First-principles data

crystal & symmetry & system & method & remark & result \\
\hline
cristobalite-like GeSe2 & No. 122 & P-for-Ge substitution, growth conditions chosen to minimise the dopant's formation energy, chemical potentials of -0.17 eV (P) and -0.9 eV (Ge) referenced to the elements & r2SCAN+rVV10 with HSE06 band edges & not checked against measurements & formation energy with Fermi level at valence band top (charge +1) -0.65 eV; formation energy with Fermi level at valence band top (charge 0) 0.88 eV; formation energy with Fermi level at valence band top (charge -1) 2.29 eV; formation energy with Fermi level in mid gap 0.54 eV \\
2H-WS2 & - & La-for-W substitution, growth conditions chosen to minimise the dopant's formation energy, chemical potentials of -5.71 eV (La) and -1.92 eV (W) referenced to the elements & r2SCAN+rVV10 with HSE06 band edges & not converged with the cell's size; not checked against measurements & formation energy with Fermi level at valence band top (charge 0) 6.08 eV; formation energy with Fermi level at valence band top (charge -1) 6.49 eV; formation energy with Fermi level at valence band top (charge -2) 7.26 eV; formation energy with Fermi level in mid gap 5.68 eV \\
3R-MoS2 & No. 160 & Al-for-Mo substitution, growth conditions chosen to minimise the dopant's formation energy, chemical potentials of -3.15 eV (Al) and -2.97 eV (Mo) referenced to the elements & r2SCAN+rVV10 with HSE06 band edges & an unsure finite-size correction; not checked against measurements & formation energy with Fermi level at valence band top (charge -3) 5.86 eV \\
zinc-blende GeSi & - & Nb-for-Ge substitution, growth conditions chosen to minimise the dopant's formation energy, chemical potentials of -1.6 eV (Nb) and 0 eV (Ge) referenced to the elements & r2SCAN with HSE06 band edges & not checked against measurements & formation energy with Fermi level at valence band top (charge +1) 4.42 eV; formation energy with Fermi level at valence band top (charge 0) 4.63 eV; formation energy with Fermi level at valence band top (charge -1) 5.01 eV; formation energy with Fermi level at valence band top (charge -2) 6.65 eV; formation energy with Fermi level in mid gap 4.47 eV \\
hafnium zirconium oxide (HfZrO4) & No. 65 & P-for-Zr substitution, growth conditions chosen to minimise the dopant's formation energy, chemical potentials of 0 eV (P) and -4.17 eV (Zr) referenced to the elements & r2SCAN with HSE06 band edges & the host itself is unstable; the chemical potentials are unsure; not checked against measurements & formation energy with Fermi level at valence band top (charge +1) -0.22 eV; formation energy with Fermi level at valence band top (charge 0) 3.49 eV; formation energy with Fermi level at valence band top (charge -1) 6.75 eV; formation energy with Fermi level in mid gap 2.43 eV \\
rutile MgF2 & - & Zr-for-Mg substitution, growth conditions chosen to minimise the dopant's formation energy, chemical potentials of 0 eV (Zr) and -1.38 eV (Mg) referenced to the elements & r2SCAN with HSE06 band edges & not checked against measurements & formation energy with Fermi level at valence band top (charge +1) -5.25 eV; formation energy with Fermi level at valence band top (charge 0) 2.54 eV; formation energy with Fermi level at valence band top (charge -1) 12.14 eV; formation energy with Fermi level at valence band top (charge -2) 21.78 eV \\
gallium nitride (GaN) & - & Pt interstitial defect, best-case growth conditions for incorporation, μ_Pt = -1.36 eV with the elemental standard state as zero & r2SCAN with HSE06 band edges & a lower state may be missing; an unsure finite-size correction; not checked against measurements & formation energy with Fermi level at valence band top (charge +4) 5.96 eV; formation energy with Fermi level at valence band top (charge +3) 6.19 eV \\
FeSi-type RuSi & No. 198 & S-for-Si substitution, growth conditions chosen to minimise the dopant's formation energy, chemical potentials of -1.05 eV (S) and -1.32 eV (Si) referenced to the elements & r2SCAN with HSE06 band edges + a hydrogenic model with r2SCAN's band mass & an unsure finite-size correction; not checked against measurements & formation energy with Fermi level at valence band top (charge +1) 1.66 eV; formation energy with Fermi level at valence band top (charge 0) 2.39 eV \\
h-BN & No. 194 & P interstitial defect, best-case growth conditions for incorporation, μ_P = 0 eV with the elemental standard state as zero & r2SCAN+rVV10 with HSE06 band edges & a lower state may be missing; not checked against measurements & formation energy with Fermi level at valence band top (charge +1) 3.61 eV; formation energy with Fermi level at valence band top (charge 0) 5.53 eV; formation energy with Fermi level at valence band top (charge -1) 8.43 eV; formation energy with Fermi level at valence band top (charge -2) 13.38 eV; formation energy with Fermi level in mid gap 5.53 eV \\
zinc selenide (ZnSe) & - & W interstitial defect, best-case growth conditions for incorporation, μ_W = 0 eV with the elemental standard state as zero & r2SCAN with HSE06 band edges & a lower state may be missing; not checked against measurements & formation energy with Fermi level at valence band top (charge +2) 2.86 eV; formation energy with Fermi level at valence band top (charge +1) 4.30 eV; formation energy with Fermi level at valence band top (charge 0) 6.47 eV; formation energy with Fermi level in mid gap 5.28 eV \\
cubic BAs & F-43m & interstitial Ru, in the growth that favours it most, with chemical potentials relative to the elements of -1.35 eV for Ru & r2SCAN with HSE06 band edges & a lower state may be missing; not checked against measurements & formation energy with Fermi level at valence band top (charge +2) 5.83 eV; formation energy with Fermi level at valence band top (charge +1) 5.82 eV; formation energy with Fermi level at valence band top (charge 0) 6.33 eV; formation energy with Fermi level at valence band top (charge -1) 8.02 eV; formation energy with Fermi level in mid gap 6.33 eV \\
3C-SiC & - & Er-for-Si substitution, μ_Er = 0 eV and μ_Si = 0 eV, referenced to the elements & r2SCAN with HSE06 band edges & not converged with the cell's size; the guest's 4f shell is frozen; not checked against measurements & formation energy with Fermi level at valence band top (charge +1) 3.66 eV; formation energy with Fermi level at valence band top (charge 0) 4.16 eV; formation energy with Fermi level at valence band top (charge -1) 5.25 eV; formation energy with Fermi level in mid gap 4.13 eV \\
1T-HfS2 & No. 164 & Cu interstitial defect, best-case growth conditions for incorporation, μ_Cu = 0 eV with the elemental standard state as zero & r2SCAN+rVV10 with HSE06 band edges & a lower state may be missing; not checked against measurements & formation energy with Fermi level at valence band top (charge +1) -1.18 eV; formation energy with Fermi level in mid gap -0.26 eV \\
zinc oxide (ZnO) & - & Mo interstitial defect, best-case growth conditions for incorporation, μ_Mo = -0.07 eV with the elemental standard state as zero & r2SCAN with HSE06 band edges & a lower state may be missing; the guest may have taken a host atom's site; an unsure finite-size correction; not checked against measurements & formation energy with Fermi level at valence band top (charge +6) -4.13 eV; formation energy with Fermi level at valence band top (charge +5) -3.58 eV \\
rutile TiO2 & - & Y-for-Ti substitution, growth conditions chosen to minimise the dopant's formation energy, chemical potentials of -8.54 eV (Y) and -7.76 eV (Ti) referenced to the elements & r2SCAN with HSE06 band edges & not checked against measurements & formation energy with Fermi level at valence band top (charge +1) 2.37 eV; formation energy with Fermi level at valence band top (charge -1) 3.23 eV; formation energy with Fermi level in mid gap 1.54 eV \\
wurtzite BeO & P63mc & interstitial Mg, in the growth that favours it most, with chemical potentials relative to the elements of 0 eV for Mg & r2SCAN with HSE06 band edges & a lower state may be missing; the guest may have taken a host atom's site; not checked against measurements & formation energy with Fermi level at valence band top (charge 0) 9.66 eV \\
indium phosphide (InP) & - & S-for-P substitution, growth conditions chosen to minimise the dopant's formation energy, chemical potentials of -1.41 eV (S) and -0.71 eV (P) referenced to the elements & r2SCAN+rVV10 with HSE06 band edges + a hydrogenic model with r2SCAN's band mass & not checked against measurements & formation energy with Fermi level at valence band top (charge 0) 0.64 eV \\
beta-Si3N4 & - & Mn-for-Si substitution, growth conditions chosen to minimise the dopant's formation energy, chemical potentials of -0.65 eV (Mn) and -1.6 eV (Si) referenced to the elements & r2SCAN with HSE06 band edges & the defect may not keep this charge in a larger cell; not checked against measurements & formation energy with Fermi level at valence band top (charge +2) 2.44 eV \\
scandium aluminum nitride (ScAl7N8) & No. 8 & Fe interstitial defect, ordered compound, μi set to the pure elements & HSE06 & a lower state may be missing; a hybrid suits this metal reservoir poorly; not checked against measurements & formation energy with Fermi level at valence band top (charge -1) 10.54 eV \\
aluminum nitride (AlN) & - & Co interstitial defect, Δμi = 0 for all elements, relative to the elemental phases & HSE06 & a lower state may be missing; a hybrid suits this metal reservoir poorly; not checked against measurements & formation energy with Fermi level at valence band top (charge -1) 10.71 eV \\
A-La2O3 & - & Re-for-La substitution, Δμi = 0 for all elements, relative to the elemental phases & HSE06 & a hybrid suits this metal reservoir poorly; not checked against measurements & formation energy with Fermi level at valence band top (charge -1) 11.20 eV; formation energy with Fermi level at valence band top (charge -2) 15.83 eV; formation energy with Fermi level at valence band top (charge -4) 25.30 eV \\
zirconium oxide (ZrO2) & No. 29 & Pt interstitial defect, best-case growth conditions for incorporation, μ_Pt = 0 eV with the elemental standard state as zero & r2SCAN with HSE06 band edges & a lower state may be missing; not checked against measurements & formation energy with Fermi level at valence band top (charge +3) -1.07 eV; formation energy with Fermi level at valence band top (charge +2) 0.36 eV; formation energy with Fermi level at valence band top (charge +1) 3.47 eV; formation energy with Fermi level at valence band top (charge 0) 6.21 eV; formation energy with Fermi level at valence band top (charge -1) 10.39 eV; formation energy with Fermi level at valence band top (charge -3) 18.55 eV \\
B-Ta2O5 & - & Ag interstitial defect, best-case growth conditions for incorporation, μ_Ag = 0 eV with the elemental standard state as zero & r2SCAN with HSE06 band edges & a lower state may be missing; an unsure finite-size correction; not checked against measurements & formation energy with Fermi level at valence band top (charge +5) -4.64 eV; formation energy with Fermi level at valence band top (charge +4) -4.18 eV \\
indium arsenide (InAs) & - & Ir-for-In substitution, growth conditions chosen to minimise the dopant's formation energy, chemical potentials of -0.56 eV (Ir) and -0.17 eV (In) referenced to the elements & r2SCAN+rVV10 with HSE06 band edges & not checked against measurements & formation energy with Fermi level at valence band top (charge +2) 2.20 eV; formation energy with Fermi level at valence band top (charge +1) 2.32 eV; formation energy with Fermi level in mid gap 2.54 eV \\
sapphire (Al2O3) & - & Ta-for-Al substitution, growth conditions chosen to minimise the dopant's formation energy, chemical potentials of -0.03 eV (Ta) and -1.7 eV (Al) referenced to the elements & r2SCAN with HSE06 band edges & not checked against measurements & formation energy with Fermi level at valence band top (charge +2) -6.23 eV; formation energy with Fermi level at valence band top (charge +1) -1.71 eV; formation energy with Fermi level at valence band top (charge 0) 3.89 eV; formation energy with Fermi level at valence band top (charge -1) 10.74 eV; formation energy with Fermi level at valence band top (charge -2) 18.60 eV; formation energy with Fermi level at valence band top (charge -3) 27.11 eV \\
monoclinic HfO2 & P21/c & Nb on Hf's site, in the growth that favours it most, with chemical potentials relative to the elements of -0.73 eV for Nb and -3.76 eV for Hf & r2SCAN with HSE06 band edges & the defect may not keep this charge in a larger cell; not checked against measurements & formation energy with Fermi level at valence band top (charge -3) 16.31 eV \\
yttrium aluminum nitride (YAl3N4) & No. 8 & Si-for-Al substitution, chemically ordered alloy, host site 2a with 4-fold N coordination, d_avg = 1.96 Å, in the growth limit that most favors the defect, μ_Si = -0.15 eV and μ_Al = -1.02 eV vs. the elements & r2SCAN with HSE06 band edges & the host itself is unstable; the chemical potentials are unsure; not checked against measurements & formation energy with Fermi level at valence band top (charge +1) -2.40 eV; formation energy with Fermi level at valence band top (charge -1) 4.85 eV; formation energy with Fermi level in mid gap -0.54 eV \\
indium antimonide (InSb) & - & Cr-for-In substitution, growth conditions chosen to minimise the dopant's formation energy, chemical potentials of -0.3 eV (Cr) and -0.41 eV (In) referenced to the elements & r2SCAN+rVV10 with HSE06 band edges & an unsure finite-size correction; not checked against measurements & formation energy with Fermi level at valence band top (charge 0) 1.42 eV; formation energy with Fermi level at valence band top (charge -1) 1.87 eV; formation energy with Fermi level at valence band top (charge -2) 2.87 eV; formation energy with Fermi level in mid gap 1.42 eV \\
cuprite Cu2O & - & Er-for-Cu substitution, μ_Er = 0 eV and μ_Cu = 0 eV, referenced to the elements & r2SCAN with HSE06 band edges & not converged with the cell's size; the guest's 4f shell is frozen; not checked against measurements & formation energy with Fermi level at valence band top (charge +2) -5.20 eV; formation energy with Fermi level at valence band top (charge +1) -3.68 eV; formation energy with Fermi level at valence band top (charge 0) -1.85 eV; formation energy with Fermi level in mid gap -3.17 eV \\
rutile SnO2 & - & Y-for-Sn substitution, μ_Y = 0 eV and μ_Sn = 0 eV, referenced to the elements & r2SCAN with HSE06 band edges & not checked against measurements & formation energy with Fermi level at valence band top (charge +1) -1.80 eV; formation energy with Fermi level at valence band top (charge -1) -1.29 eV; formation energy with Fermi level in mid gap -2.71 eV \\
2H-MoTe2 & - & As-for-Mo substitution, growth conditions chosen to minimise the dopant's formation energy, chemical potentials of -0.01 eV (As) and -0.92 eV (Mo) referenced to the elements & r2SCAN+rVV10 with HSE06 band edges & not checked against measurements & formation energy with Fermi level at valence band top (charge +1) 1.94 eV; formation energy with Fermi level at valence band top (charge 0) 2.23 eV; formation energy with Fermi level at valence band top (charge -1) 2.90 eV; formation energy with Fermi level at valence band top (charge -2) 3.99 eV; formation energy with Fermi level at valence band top (charge -3) 5.44 eV; formation energy with Fermi level in mid gap 2.23 eV \\
orthorhombic YF3 & Pnma & Sn on Y's site, in the growth that favours it most, with chemical potentials relative to the elements of -0.88 eV for Sn and -8.32 eV for Y & r2SCAN with HSE06 band edges & not checked against measurements & formation energy with Fermi level at valence band top (charge +1) -3.75 eV; formation energy with Fermi level at valence band top (charge 0) 1.46 eV; formation energy with Fermi level at valence band top (charge -1) 6.19 eV; formation energy with Fermi level at valence band top (charge -2) 15.44 eV; formation energy with Fermi level at valence band top (charge -3) 24.97 eV; formation energy with Fermi level in mid gap 1.06 eV \\